Relaxed structures from a DFT study of an In vacancy near the interface of Al2O3 on As-terminated In0.5Ga0.5As(001)

They can include metastable forms and reference structures, such as a clean host or a free molecule. Learned potentials proposed many of the starting structures, and made any amorphous part.

A periodic cell (Al58As56Ga24H4In23O81, charge -1), relaxed in r2SCAN:
246
Lattice="11.849 0 0 0 11.7451 0 -0.5169 -0.4714 31.2563" pbc="T T T"
As 0.966 0.765 0.243
As 7.969 2.102 0.235
As 4.138 4.709 0.201
As 8.164 7.779 0.275
As 10.681 4.872 0.424
H 5.245 5.736 0.38
As 0.701 6.542 0.528
As 3.515 9.381 0.639
As 9.659 9.731 0.675
In -0.026 2.78 1.602
In 5.837 8.755 1.578
Ga 2.704 11.498 1.613
In 5.755 2.958 1.698
Ga 8.591 0.055 1.785
Ga 2.639 5.719 1.925
Ga 9.042 5.991 1.889
In 11.722 8.627 1.974
As 4.163 1.318 3.031
As 7.422 4.457 3.098
As 10.116 1.438 3.17
As 4.213 7.21 3.177
As 7.316 10.206 3.224
As 1.451 4.123 3.331
As 1.429 10.209 3.323
As 10.195 7.264 3.597
Ga 8.764 2.965 4.641
Ga 2.851 8.697 4.639
In 5.727 -0.051 4.678
Ga 2.813 2.648 4.709
In 5.777 5.766 4.687
In 11.728 0.028 4.764
Ga 8.718 8.799 4.797
In 11.663 5.482 4.905
As 7.368 1.451 6.104
As 1.413 7.235 6.093
As 4.17 10.167 6.138
As 4.221 4.189 6.153
As 7.341 7.269 6.169
As 10.139 10.253 6.207
As 1.371 1.515 6.314
As 10.124 4.021 6.396
Ga 3.146 6.058 7.253
Ga 2.757 -0.091 7.523
Ga 8.748 5.714 7.523
Ga 8.889 0.125 7.575
In 5.855 8.828 7.637
In 5.787 2.785 7.74
In 11.676 8.678 7.683
As 0.539 3.374 8.814
As 4.097 1.301 9.105
As 7.381 4.316 9.123
As 10.063 7.151 9.092
As 4.224 7.251 9.065
As 1.443 10.175 9.086
As 7.487 10.329 9.082
As 10.414 1.671 9.157
Ga 2.429 2.661 10.41
In 11.607 5.416 10.397
Ga 2.731 8.616 10.511
Ga 8.706 8.686 10.523
In 5.743 -0.132 10.578
In 11.668 -0.142 10.589
Ga 8.776 2.867 10.583
In 5.671 5.661 10.58
As 3.96 4.147 11.911
As 1.316 7.038 11.856
As 7.373 1.394 11.998
As 7.27 7.21 11.982
As 4.182 10.013 11.976
As 10.059 10.136 12.033
As 1.374 1.272 12.126
As 10.041 4.241 12.159
In 5.706 2.825 13.449
Ga 2.647 5.626 13.407
Ga 8.593 5.726 13.436
In -0.189 8.557 13.41
Ga 2.808 11.497 13.359
Ga 8.739 -0.044 13.475
In -0.199 2.757 13.632
In 5.734 8.604 13.59
As 4.137 1.215 14.795
As 1.403 10.137 14.809
As 3.977 7.055 14.905
As 9.952 7.131 14.87
As 7.4 10.24 14.889
As 7.241 4.377 15.026
As 1.382 4.226 15.136
As 10.098 1.296 15.161
Ga 2.83 8.783 16.274
Ga 8.78 8.762 16.318
In 5.617 -0.236 16.369
Ga 2.761 2.489 16.405
Ga 8.645 2.895 16.433
In 11.505 5.755 16.465
In 5.487 5.682 16.568
In -0.101 11.45 16.598
As 0.732 7.924 17.53
As 6.562 7.94 17.501
H 8.413 0.311 17.742
As 2.1 0.547 17.779
As 7.296 1.338 17.773
As 4.533 3.478 17.775
As 4.644 9.565 17.855
As 10.63 9.429 17.951
As 9.953 4.499 18.236
H 1.032 7.601 18.982
Al 2.982 3.961 19.436
O 9.602 -0.239 19.745
O 1.383 4.676 19.749
O 6.864 5.897 19.826
Al -0.193 3.759 19.851
Al 6.903 7.848 19.895
O -0.016 1.971 19.96
Al 8.62 5.711 19.965
Al 1.556 1.06 20.07
Al 7.46 1.746 20.19
O 6.931 9.624 20.175
O 4.523 0.372 20.309
O 8.757 7.488 20.4
Al 10.395 1.056 20.501
O 9.126 2.337 20.527
Al 8.326 10.671 20.513
O 3.804 5.175 20.552
Al 5.623 10.837 20.621
Al 4.493 1.994 20.726
O 2.722 2.505 20.651
O 6.104 2.808 20.704
Al 5.46 5.756 20.874
O 7.126 0.171 20.961
Al 2.114 5.856 21.034
O 5.442 7.525 21.083
O 1.13 -0.107 21.283
O 2.624 7.532 21.406
O 11.132 3.879 21.583
O 8.729 4.966 21.601
O 0.374 6.405 21.598
Al 9.84 8.25 21.651
O -0.312 8.907 21.846
O 9.12 9.874 21.88
Al 9.328 3.333 22.016
Al 4.135 8.331 22.006
O 4.731 10.049 22.013
O 10.494 0.745 22.281
O 6.227 5.141 22.403
Al 1.075 7.867 22.388
Al 0.646 10.415 22.373
O 4.407 2.671 22.48
Al 6.171 3.338 22.457
O 1.975 4.771 22.491
Al 0.175 4.999 22.622
O 7.79 2.563 22.652
Al 2.702 3.201 22.721
Al 7.916 5.91 22.914
O 9.287 7.169 22.985
O 1.931 9.411 23.033
Al 9.73 10.853 23.22
Al 11.405 1.849 23.34
O 1.232 2.428 23.303
Al 4.792 10.988 23.579
O 5.886 0.757 23.747
O 10.098 3.01 23.675
O 4.1 7.729 23.712
O 11.406 10.737 23.824
O 8.469 0.029 24.014
Al 7.469 1.487 24.016
O 3.529 0.524 24.112
O 1.233 7.307 24.084
O 7.088 7.075 24.216
O 6.104 3.163 24.307
O 11.438 5.181 24.309
Al 4.629 1.953 24.432
O 8.307 4.865 24.38
O 6.134 10.018 24.371
O 9.056 9.444 24.526
O 3.218 3.306 24.605
Al 8.811 7.721 24.621
Al 2.58 8.576 24.564
Al 5.392 7.191 24.777
O 3.766 9.977 24.848
Al 9.953 4.306 24.9
O -0.036 1.405 25.018
Al 7.716 10.452 24.965
Al 6.675 4.63 25.106
Al 1.524 2.399 25.206
O 5.115 5.487 25.262
Al 0.819 6.086 25.313
Al -0.135 -0.284 25.406
Al 3.02 -0.288 25.671
O 7.892 1.673 25.808
Al 3.6 4.619 25.803
O 2.478 5.907 25.931
O 1.357 10.746 25.937
O 9.57 6.969 25.958
Al 5.32 9.853 25.993
O 0.975 3.698 26.231
O 2.458 1.312 26.278
O 4.936 1.985 26.258
O 5.331 8.093 26.309
O 2.24 8.442 26.323
O 9.858 3.462 26.446
O 10.31 0.037 26.483
Al 9.524 1.67 26.602
O 7.113 10.253 26.6
Al 6.551 2.335 26.772
O 6.823 4.099 26.753
O 0.298 6.718 26.885
O 4.422 11.126 26.871
Al 10.591 7.545 27.247
O 11.149 9.249 27.265
Al 1.143 9.558 27.347
O 3.503 3.863 27.447
Al 3.496 2.043 27.541
Al 2.138 6.978 27.48
Al 1.104 3.671 27.972
Al 5.208 7.619 28.046
Al 10.624 10.82 27.996
O 3.837 6.527 28.242
Al 9.695 3.71 28.305
Al 6.763 4.857 28.35
Al 7.694 10.016 28.268
O 9.381 1.935 28.369
O 6.898 2.02 28.431
O 6.596 6.592 28.432
O 8.425 8.465 28.368
O 0.463 11.135 28.375
O 1.85 2.139 28.608
Al 4.752 11.226 28.642
O 11.355 4.101 28.687
O 1.675 5.308 28.695
O 1.776 8.447 28.664
O 9.049 11.117 28.726
O 8.47 4.917 28.764
O 10.356 6.754 28.841
O 4.705 9.163 28.765
O 4.456 1.345 28.9
Al 3.622 4.894 28.98
O 6.545 11.17 29.014
Al 8.456 6.869 29.117
Al 8 0.809 29.22
O 5.426 4.103 29.203
O 2.973 11.041 29.163
Al 1.552 0.466 29.354
Al -0.094 5.718 29.398
Al 3.066 9.28 29.584
Al 5.672 2.364 29.715
H 9.623 9.431 30.513

A periodic cell (Al58As56Ga24H4In23O81, charge +1), relaxed in r2SCAN:
246
Lattice="11.849 0 0 0 11.7451 0 -0.5169 -0.4714 31.2563" pbc="T T T"
As 0.892 0.736 0.231
As 4.104 4.726 0.239
As 7.87 2.068 0.271
As 8.065 7.711 0.287
As 10.589 4.835 0.431
H 5.214 5.745 0.445
As 0.612 6.503 0.53
As 3.412 9.356 0.664
As 9.542 9.672 0.682
In 11.763 2.756 1.561
In 5.737 8.701 1.567
Ga 2.592 11.475 1.635
Ga 8.445 -0.018 1.741
In 5.649 2.953 1.749
Ga 2.574 5.723 1.924
Ga 8.934 5.913 1.905
In 11.629 8.597 1.955
As 3.993 1.335 3.1
As 10.015 1.379 3.077
As 7.301 4.422 3.217
As 4.129 7.193 3.223
As 7.181 10.16 3.228
As 1.367 4.113 3.313
As 1.342 10.156 3.353
As 10.077 7.231 3.573
Ga 8.63 2.775 4.573
In 5.579 11.664 4.641
Ga 2.759 8.65 4.711
In 11.479 11.636 4.665
Ga 2.736 2.779 4.794
In 11.716 5.629 4.829
In 5.555 5.695 4.811
Ga 8.564 8.713 4.768
As 7.227 1.379 6.081
As 10.045 4.114 6.2
As 1.405 7.208 6.212
As 7.239 7.183 6.192
As 4.04 10.202 6.176
As 9.949 10.173 6.166
As 1.183 1.369 6.258
As 3.936 4.265 6.37
Ga 8.601 -0.087 7.533
In 5.715 2.848 7.644
Ga 8.692 5.751 7.639
In 5.672 8.718 7.64
In 11.587 8.692 7.58
As 11.593 2.881 7.721
Ga 2.64 11.599 7.692
Ga 2.461 5.74 7.917
As 10.079 1.352 8.928
As 4.157 1.285 9.083
As 7.345 4.283 9.095
As 10.138 7.128 9.087
As 4.112 7.187 9.087
As 1.392 10.062 9.119
As 7.366 10.152 9.06
In 0.314 5.546 9.962
In -0.169 -0.118 10.475
Ga 8.831 2.881 10.494
In 5.739 5.766 10.542
Ga 8.756 8.667 10.531
In 5.829 -0.149 10.601
Ga 2.816 8.608 10.604
Ga 3.088 2.521 10.855
As 10.351 4.319 11.779
As 1.37 7.075 11.899
As 1.366 1.343 12.031
As 7.457 1.429 11.956
As 7.361 7.22 11.982
As 4.236 10.065 11.987
As 10.106 10.184 11.982
As 4.198 4.273 12.083
Ga 2.847 -0.19 13.326
Ga 8.827 5.701 13.261
In -0.156 8.612 13.399
Ga 8.801 -0.013 13.452
Ga 2.663 5.68 13.476
In 5.902 2.827 13.562
In -0.184 2.871 13.556
In 5.809 8.638 13.585
As 4.191 1.255 14.761
As 10.023 7.138 14.817
As 1.447 10.195 14.757
As 4.048 7.109 14.882
As 7.454 10.287 14.861
As 7.444 4.447 14.971
As 10.16 1.36 15.095
As 1.409 4.247 15.123
Ga 2.892 8.844 16.233
Ga 8.819 8.777 16.268
In 5.664 -0.198 16.36
Ga 2.826 2.529 16.385
Ga 8.737 2.938 16.448
In -0.057 -0.239 16.545
In 5.583 5.723 16.507
In 11.555 5.795 16.47
As 0.792 7.982 17.471
As 6.632 7.97 17.478
H 8.453 0.35 17.733
As 2.144 0.567 17.724
As 4.596 3.556 17.702
As 7.341 1.386 17.755
As 4.696 9.586 17.817
As 10.671 9.472 17.873
As 10.011 4.523 18.231
H 1.113 7.707 18.927
Al 3.039 3.967 19.407
O 9.639 -0.239 19.728
O 1.43 4.676 19.738
O 6.894 5.908 19.813
O 0.012 1.972 19.93
Al -0.141 3.76 19.853
Al 6.936 7.854 19.89
Al 1.586 1.059 20.026
Al 8.65 5.721 19.967
Al 7.467 1.759 20.196
O 6.958 9.63 20.166
O 4.552 0.342 20.314
O 8.793 7.497 20.388
Al 10.42 1.066 20.485
O 9.14 2.345 20.514
O 2.776 2.478 20.518
O 3.838 5.171 20.545
Al 8.362 10.677 20.498
O 6.08 2.788 20.714
Al 5.668 10.833 20.655
Al 4.484 1.949 20.781
Al 5.488 5.761 20.863
O 7.163 0.176 20.956
Al 2.147 5.847 21.029
O 5.469 7.53 21.071
O 1.155 -0.105 21.248
O 2.651 7.526 21.404
O 11.164 3.869 21.583
O 8.754 4.972 21.599
O 0.397 6.403 21.587
Al 9.861 8.252 21.655
O -0.29 8.907 21.828
O 9.142 9.878 21.871
Al 9.344 3.334 22.01
Al 4.16 8.325 22.01
O 4.763 10.04 22.028
O 10.515 0.761 22.269
Al 0.668 10.422 22.348
O 6.244 5.14 22.395
Al 1.096 7.868 22.375
O 4.38 2.672 22.499
Al 6.17 3.34 22.46
O 1.995 4.785 22.503
O 7.795 2.572 22.642
Al 0.187 5.008 22.623
Al 2.725 3.255 22.854
Al 7.928 5.908 22.919
O 9.295 7.172 22.985
O 1.948 9.416 23.022
Al 9.744 10.862 23.208
Al 11.419 1.861 23.338
O 1.251 2.44 23.34
Al 4.801 10.985 23.589
O 5.895 0.763 23.73
O 10.106 3.017 23.672
O 4.114 7.728 23.718
O 11.421 10.739 23.804
O 8.485 0.035 24.01
Al 7.482 1.489 24.006
O 3.543 0.522 24.136
O 1.24 7.316 24.081
O 7.095 7.077 24.221
O 6.104 3.165 24.31
O -0.398 5.182 24.317
O 8.311 4.864 24.389
O 6.146 10.032 24.388
Al 4.646 1.942 24.452
O 9.068 9.45 24.527
Al 8.815 7.728 24.62
Al 2.588 8.581 24.558
O 3.233 3.314 24.656
Al 5.404 7.198 24.79
Al 9.96 4.306 24.903
O 3.774 9.973 24.857
O -0.051 1.397 25.021
Al 7.733 10.462 24.974
Al 6.681 4.629 25.118
Al 1.502 2.38 25.248
O 5.123 5.494 25.282
Al 0.816 6.111 25.315
Al -0.141 -0.297 25.396
Al 3.021 -0.3 25.683
O 7.896 1.666 25.807
Al 3.615 4.632 25.839
O 2.466 5.896 25.947
O 1.351 10.739 25.938
O 9.568 6.974 25.962
Al 5.331 9.856 26.003
O 2.454 1.296 26.302
O 4.944 1.962 26.273
O 0.96 3.668 26.275
O 5.336 8.098 26.328
O 2.236 8.436 26.321
O 10.31 0.025 26.489
O 9.856 3.458 26.45
Al 9.53 1.662 26.598
O 7.125 10.262 26.611
Al 6.559 2.32 26.777
O 6.81 4.085 26.766
O 0.296 6.71 26.908
O 4.412 11.102 26.898
Al 10.586 7.542 27.251
O 11.142 9.243 27.277
Al 1.136 9.55 27.345
O 3.517 3.855 27.47
Al 2.142 6.982 27.479
Al 3.497 2.035 27.55
Al 1.085 3.648 28.009
Al 10.624 10.818 28.003
Al 5.203 7.616 28.06
Al 9.682 3.704 28.299
O 3.829 6.52 28.254
Al 7.691 10.016 28.279
O 9.372 1.926 28.372
O 6.896 2.021 28.446
Al 6.743 4.833 28.365
O 6.581 6.57 28.438
O 8.39 8.457 28.407
O 0.466 11.124 28.384
O 1.849 2.128 28.641
O 11.335 4.096 28.716
O 1.671 5.286 28.726
O 1.771 8.44 28.666
O 9.051 11.11 28.748
Al 4.745 11.21 28.664
O 8.454 4.903 28.772
O 10.334 6.749 28.843
O 4.696 9.148 28.811
O 4.447 1.331 28.911
Al 3.607 4.889 28.996
O 6.543 11.17 29.029
Al 8.427 6.844 29.105
Al 7.996 0.803 29.222
O 5.412 4.091 29.248
O 2.972 11.033 29.213
Al 1.548 0.454 29.362
Al -0.097 5.728 29.369
Al 3.048 9.269 29.604
Al 5.659 2.344 29.714
H 9.481 9.393 30.517

A periodic cell (Al58As56Ga24H4In23O81, charge +3), relaxed in HSE06:
246
Lattice="11.849 0 0 0 11.7451 0 -0.5169 -0.4714 31.2563" pbc="T T T"
As 0.92 0.729 0.204
As 7.999 2.077 0.217
As 4.2 4.758 0.215
As 0.665 6.536 0.349
As 8.131 7.747 0.294
As 10.67 4.874 0.375
H 5.27 5.824 0.402
As 3.483 9.38 0.673
As 9.61 9.694 0.669
In -0.02 2.776 1.466
In 5.824 8.733 1.542
Ga 2.685 11.536 1.543
In 5.849 3.032 1.603
Ga 8.489 0.005 1.697
Ga 2.605 5.795 1.802
In 11.748 8.592 1.842
Ga 9.055 5.962 1.875
As 4.243 1.342 2.926
As 10.065 1.454 3.048
As 1.386 4.166 3.23
As 7.45 4.452 3.164
As 4.186 7.212 3.162
As 7.255 10.184 3.222
As 1.453 10.187 3.288
As 10.191 7.299 3.539
Ga 3.228 3.103 4.271
In 11.298 11.38 4.39
In 5.708 -0.035 4.647
Ga 8.729 2.844 4.622
In 5.729 5.763 4.678
Ga 2.808 8.63 4.668
In 11.744 5.645 4.816
Ga 8.648 8.746 4.769
As 7.353 1.385 6.092
As 4.142 10.178 6.11
As 4.192 4.21 6.187
As 1.458 7.203 6.166
As 7.305 7.215 6.179
As 10.104 4.206 6.295
As 10.025 10.172 6.264
As 11.636 2.664 7.489
Ga 8.685 -0.03 7.628
Ga 2.713 5.663 7.591
In 11.674 8.631 7.629
In 5.799 2.763 7.656
Ga 8.666 5.772 7.698
In 5.725 8.684 7.668
Ga 3.065 11.268 7.98
As 10.115 1.489 9.04
As 1.188 4.158 8.965
As 4.152 1.342 9.13
As 7.276 4.325 9.128
As 4.081 7.145 9.057
As 10.022 7.252 9.117
As 7.322 10.226 9.091
As 1.355 10.083 9.179
Ga 2.665 2.781 10.536
In 11.643 -0.065 10.581
Ga 8.691 2.901 10.564
In 11.541 5.693 10.563
In 5.651 5.764 10.627
Ga 2.757 8.559 10.614
Ga 8.656 8.746 10.595
In 5.759 -0.136 10.678
As 1.354 1.388 12.045
As 7.369 1.429 12.022
As 4.052 4.23 12.018
As 1.32 7.118 12.005
As 7.27 7.25 12.021
As 4.167 10.033 12.005
As 10.054 10.208 12.029
As 10.045 4.226 12.1
Ga 2.784 -0.171 13.334
Ga 8.611 5.734 13.445
Ga 8.743 -0.001 13.522
Ga 2.639 5.648 13.512
In -0.22 8.661 13.499
In 5.752 2.85 13.555
In -0.203 2.802 13.663
In 5.733 8.644 13.651
As 4.122 1.251 14.794
As 1.391 10.242 14.807
As 3.981 7.107 14.931
As 9.947 7.162 14.875
As 7.381 10.29 14.907
As 7.268 4.424 15.058
As 10.096 1.347 15.174
As 1.354 4.26 15.166
Ga 8.752 8.792 16.328
Ga 2.821 8.86 16.27
In 5.597 -0.181 16.402
Ga 2.756 2.527 16.426
Ga 8.664 2.949 16.502
In 11.491 5.806 16.506
In -0.103 -0.229 16.627
In 5.476 5.723 16.599
As 0.722 7.993 17.489
As 6.549 7.977 17.502
H 8.41 0.331 17.731
As 4.548 3.51 17.748
As 2.125 0.557 17.771
As 7.297 1.363 17.784
As 4.641 9.595 17.841
As 10.62 9.48 17.917
As 9.976 4.501 18.242
H 1.054 7.707 18.938
Al 3.003 3.951 19.456
O 9.588 -0.24 19.73
O 1.4 4.658 19.762
O 6.859 5.91 19.823
Al -0.166 3.735 19.874
Al 6.897 7.851 19.91
O -0.006 1.948 19.955
Al 8.613 5.719 19.969
Al 1.566 1.037 20.08
Al 7.458 1.744 20.223
O 6.922 9.625 20.179
O 4.521 0.338 20.306
O 8.76 7.491 20.387
Al 10.394 1.045 20.493
O 9.133 2.336 20.509
Al 8.324 10.67 20.512
O 2.748 2.483 20.646
O 3.813 5.161 20.567
O 6.076 2.79 20.707
Al 5.63 10.827 20.66
Al 4.492 1.942 20.776
Al 5.462 5.755 20.883
O 7.125 0.164 20.971
Al 2.12 5.834 21.061
O 5.437 7.52 21.093
O 1.136 -0.145 21.273
O 2.617 7.507 21.44
O 11.147 3.854 21.598
O 8.736 4.954 21.587
O 0.381 6.371 21.63
Al 9.831 8.243 21.654
O -0.318 8.87 21.863
O 9.129 9.871 21.868
Al 9.334 3.321 22.004
Al 4.125 8.314 22.026
O 4.723 10.033 22.031
O 10.497 0.736 22.27
O 6.237 5.127 22.404
Al 1.06 7.826 22.434
Al 0.646 10.381 22.363
O 4.41 2.635 22.508
Al 6.171 3.326 22.458
O 1.986 4.745 22.511
O 7.785 2.543 22.621
Al 2.712 3.184 22.742
Al 0.19 4.968 22.652
Al 7.921 5.887 22.907
O 9.256 7.161 22.972
O 1.909 9.373 23.06
Al 9.736 10.847 23.209
Al 11.41 1.837 23.326
O 1.242 2.404 23.31
Al 4.788 10.966 23.592
O 10.092 2.987 23.662
O 4.091 7.718 23.735
O 5.896 0.734 23.753
O 11.411 10.738 23.815
O 8.471 0.01 24.005
Al 7.481 1.469 23.994
O 3.541 0.501 24.126
O 1.208 7.269 24.148
O 6.119 3.151 24.312
O -0.4 5.145 24.346
O 7.084 7.024 24.257
Al 4.642 1.929 24.424
O 8.318 4.848 24.367
O 6.121 9.989 24.377
O 9.042 9.427 24.52
O 3.223 3.288 24.613
Al 8.803 7.707 24.608
Al 2.567 8.551 24.574
Al 5.386 7.186 24.793
Al 9.949 4.277 24.878
O 3.755 9.955 24.87
Al 7.705 10.44 24.946
O -0.043 1.413 25.021
Al 6.671 4.654 25.074
Al 1.531 2.389 25.201
O 5.097 5.48 25.259
Al -0.121 -0.283 25.387
Al 0.811 6.033 25.39
Al 3.019 -0.304 25.673
O 7.926 1.67 25.782
Al 3.597 4.606 25.796
O 9.611 6.982 25.933
O 2.485 5.904 25.984
Al 5.314 9.843 25.994
O 1.353 10.741 25.956
O 1.021 3.702 26.237
O 2.46 1.299 26.281
O 4.959 1.948 26.25
O 5.331 8.087 26.335
O 2.202 8.423 26.332
O 9.873 3.454 26.433
O 10.34 0.032 26.485
Al 9.556 1.665 26.568
O 7.106 10.264 26.591
Al 6.578 2.347 26.707
O 6.824 4.111 26.726
O 4.406 11.096 26.894
O 0.293 6.626 27.07
Al 10.557 7.577 27.242
O 11.162 9.242 27.28
O 3.553 3.836 27.437
Al 1.146 9.551 27.356
Al 3.535 2.021 27.504
Al 2.225 6.998 27.484
Al 1.141 3.629 27.978
Al 10.644 10.824 27.983
Al 5.247 7.621 28.065
Al 7.695 10.031 28.245
O 9.407 1.929 28.35
Al 9.715 3.71 28.267
Al 6.779 4.829 28.329
O 3.876 6.53 28.273
O 6.927 2.034 28.382
O 8.379 8.472 28.39
O 0.482 11.104 28.402
O 6.614 6.565 28.451
O 1.876 2.112 28.621
O -0.473 4.131 28.634
Al 4.773 11.22 28.642
O 1.761 5.236 28.71
O 1.816 8.441 28.678
O 9.068 11.11 28.718
O 8.479 4.893 28.76
O 10.295 6.782 28.82
O 4.74 9.153 28.819
O 4.471 1.333 28.892
Al 3.649 4.873 28.947
O 6.57 11.197 29.01
Al 8.031 0.817 29.143
Al -0.024 5.822 29.063
Al 8.429 6.854 29.077
O 5.449 4.088 29.217
O 3.008 11.037 29.223
Al 1.582 0.449 29.328
Al 5.702 2.345 29.637
Al 3.094 9.276 29.596
H 9.482 9.442 30.491

A periodic cell (Al58As56Ga24H4In23O81, charge +3), relaxed in HSE06:
246
Lattice="11.849 0 0 0 11.7451 0 -0.5169 -0.4714 31.2563" pbc="T T T"
As 0.896 0.726 0.213
As 4.154 4.754 0.231
As 7.907 2.066 0.262
As 8.093 7.727 0.287
As 10.64 4.86 0.393
H 5.258 5.782 0.429
As 0.642 6.526 0.468
As 3.436 9.359 0.661
As 9.565 9.676 0.669
In 11.784 2.763 1.502
In 5.788 8.739 1.508
Ga 2.638 11.505 1.579
Ga 8.474 -0.01 1.71
In 5.679 2.964 1.679
Ga 2.604 5.769 1.863
Ga 8.996 5.933 1.862
In 11.677 8.612 1.888
As 10.056 1.383 3.048
As 4.048 1.34 3.054
As 7.386 4.4 3.126
As 1.391 4.14 3.239
As 4.171 7.233 3.166
As 7.215 10.171 3.209
As 1.363 10.197 3.292
As 10.134 7.259 3.536
Ga 8.673 2.769 4.537
In 5.705 5.737 4.635
Ga 2.805 8.72 4.611
In 11.504 11.643 4.632
In 5.618 11.674 4.606
Ga 2.736 2.767 4.676
In 11.723 5.6 4.747
Ga 8.618 8.735 4.732
As 7.277 1.367 6.057
As 1.406 7.247 6.09
As 4.068 10.227 6.147
As 1.192 1.409 6.221
As 10.087 4.114 6.182
As 4.16 4.189 6.156
As 7.276 7.206 6.151
As 10.015 10.162 6.165
Ga 3.121 6.062 7.261
Ga 8.669 -0.069 7.51
Ga 2.666 -0.095 7.638
In 5.795 2.808 7.649
Ga 8.682 5.721 7.58
In 11.669 8.71 7.593
In 5.743 8.78 7.593
As 11.651 2.924 7.697
As 10.134 1.4 8.91
As 10.019 7.247 9.015
As 4.153 1.321 9.069
As 7.348 4.304 9.09
As 4.19 7.228 9.078
As 1.392 10.141 9.096
As 7.358 10.232 9.052
In 11.654 -0.096 10.498
Ga 8.748 2.819 10.463
Ga 2.776 8.663 10.515
Ga 8.672 8.746 10.549
In 5.774 -0.144 10.601
In 5.753 5.748 10.571
In 11.344 5.933 10.78
Ga 3.103 2.498 10.898
As 1.431 7.122 11.947
As 1.34 1.354 12.045
As 7.405 1.402 11.971
As 7.316 7.247 12.007
As 4.2 10.044 11.974
As 10.091 10.194 11.996
As 10.053 4.141 12.078
As 4.191 4.281 12.096
Ga 2.819 -0.199 13.333
Ga 8.639 5.711 13.434
Ga 8.771 -0.02 13.484
Ga 2.668 5.642 13.544
In -0.175 8.65 13.459
In 5.875 2.82 13.593
In 5.764 8.652 13.618
In -0.159 2.802 13.691
As 4.168 1.245 14.768
As 9.994 7.149 14.839
As 1.414 10.224 14.792
As 4.015 7.128 14.909
As 7.409 10.29 14.886
As 7.33 4.426 15.084
As 10.106 1.338 15.155
As 1.386 4.261 15.179
Ga 8.778 8.78 16.295
Ga 2.852 8.865 16.263
In 5.636 -0.18 16.398
Ga 2.807 2.509 16.416
Ga 8.707 2.942 16.535
In 11.509 5.81 16.512
In -0.1 -0.237 16.599
In 5.495 5.735 16.581
As 0.748 7.997 17.477
As 6.583 7.975 17.49
As 2.133 0.527 17.723
As 4.582 3.535 17.714
H 8.425 0.332 17.758
As 7.315 1.367 17.805
As 4.67 9.591 17.82
As 10.635 9.473 17.89
As 10 4.505 18.248
H 1.072 7.718 18.928
Al 3.031 3.942 19.435
O 9.622 -0.241 19.73
O 1.426 4.655 19.747
O 6.876 5.911 19.814
O 0.008 1.95 19.925
Al -0.137 3.734 19.876
Al 6.918 7.853 19.909
Al 1.577 1.03 20.035
Al 8.627 5.72 19.982
O 6.948 9.63 20.169
O 4.56 0.318 20.311
Al 7.462 1.748 20.262
O 8.779 7.492 20.388
Al 10.415 1.051 20.498
O 9.143 2.34 20.513
O 2.776 2.44 20.504
O 3.833 5.156 20.549
Al 8.357 10.67 20.511
O 6.057 2.771 20.722
Al 5.673 10.826 20.697
Al 4.475 1.916 20.801
Al 5.477 5.757 20.875
O 7.163 0.159 20.996
Al 2.144 5.829 21.046
O 5.455 7.525 21.08
O 1.136 -0.142 21.238
O 2.644 7.507 21.415
O 11.163 3.853 21.593
O 8.746 4.959 21.599
O 0.401 6.376 21.6
Al 9.847 8.239 21.665
O -0.302 8.874 21.84
O 9.144 9.868 21.871
Al 9.341 3.323 22.013
Al 4.145 8.315 22.025
O 4.753 10.029 22.046
O 10.514 0.755 22.273
Al 0.652 10.394 22.349
O 6.239 5.127 22.396
Al 1.088 7.841 22.393
O 4.367 2.652 22.507
Al 6.155 3.328 22.465
O 1.997 4.762 22.51
O 7.781 2.548 22.619
Al 0.194 4.985 22.639
Al 2.725 3.243 22.885
Al 7.921 5.889 22.924
O 9.269 7.161 22.984
O 1.932 9.39 23.028
Al 9.732 10.834 23.226
Al 11.414 1.851 23.342
O 1.247 2.429 23.352
Al 4.791 10.97 23.607
O 5.891 0.749 23.738
O 10.096 3.003 23.669
O 4.105 7.718 23.729
O 11.413 10.73 23.806
O 8.475 0.019 24.013
Al 7.478 1.475 24
O 3.545 0.507 24.146
O 1.234 7.288 24.098
O 7.086 7.044 24.24
O 6.107 3.152 24.309
O -0.396 5.16 24.33
O 8.311 4.848 24.385
O 6.131 10.016 24.397
Al 4.647 1.923 24.461
O 9.046 9.437 24.52
Al 8.801 7.714 24.62
Al 2.577 8.563 24.561
O 3.237 3.3 24.666
Al 5.393 7.184 24.798
Al 9.956 4.289 24.897
O 3.762 9.958 24.867
O -0.055 1.392 25.025
Al 7.716 10.452 24.973
Al 6.674 4.63 25.107
Al 1.5 2.365 25.254
O 5.112 5.48 25.28
Al 0.815 6.084 25.34
Al -0.139 -0.302 25.393
Al 3.017 -0.312 25.689
O 7.903 1.662 25.797
Al 3.61 4.62 25.843
O 1.346 10.734 25.946
O 2.47 5.892 25.964
O 9.578 6.98 25.955
Al 5.321 9.841 26.009
O 2.456 1.286 26.304
O 4.95 1.951 26.275
O 0.981 3.666 26.274
O 5.331 8.084 26.335
O 2.215 8.427 26.319
O 9.86 3.446 26.443
O 10.318 0.021 26.489
Al 9.534 1.655 26.589
O 7.115 10.252 26.611
Al 6.566 2.324 26.755
O 6.811 4.087 26.755
O 4.408 11.09 26.9
O 0.3 6.677 26.953
Al 10.588 7.543 27.242
O 11.144 9.236 27.278
Al 1.131 9.543 27.345
Al 3.507 2.024 27.541
O 3.527 3.842 27.47
Al 2.164 6.988 27.473
Al 1.103 3.633 28.006
Al 10.627 10.812 27.994
Al 5.214 7.607 28.065
Al 9.689 3.7 28.283
O 3.835 6.518 28.263
Al 7.687 10.016 28.272
O 9.377 1.922 28.364
O 6.906 2.021 28.426
Al 6.75 4.821 28.357
O 8.37 8.459 28.422
O 0.467 11.106 28.391
O 6.586 6.557 28.45
O 1.859 2.115 28.64
O 11.344 4.099 28.69
O 1.696 5.254 28.735
O 1.785 8.437 28.664
O 9.055 11.104 28.738
Al 4.754 11.209 28.657
O 8.459 4.894 28.767
O 10.32 6.753 28.83
O 4.712 9.141 28.817
O 4.453 1.324 28.909
Al 3.611 4.881 28.979
O 6.551 11.177 29.027
Al 8.425 6.837 29.082
Al 8.005 0.8 29.19
O 5.422 4.08 29.245
O 2.985 11.029 29.218
Al 1.558 0.443 29.342
Al -0.078 5.746 29.28
Al 3.062 9.266 29.59
Al 5.672 2.336 29.68
H 9.465 9.41 30.497
